{"compound": "Ru_Si substitutional defect at the (110) twin boundary of MnP-type NiSi", "system": "1.47 solute atoms per nm²", "method": "r2SCAN", "remark": "not checked against measurements", "most-stable-site segregation energy, bulk NiSi same-site reference, negative when bound [eV]": -1.20}